Computed values

When LuF₃ (P6₃/m) is calculated with PBEsol, the elastic stiffness c33 is 186.4 GPa, the elastic stiffness c44 is 56.55 GPa, the Poisson's ratio (Voigt–Reuss–Hill average) is 0.283, the longitudinal wave velocity of the polycrystalline aggregate is 4.228 km/s, the polycrystalline shear wave velocity is 2.328 km/s and the Debye characteristic temperature from elastic data is 332.4 K.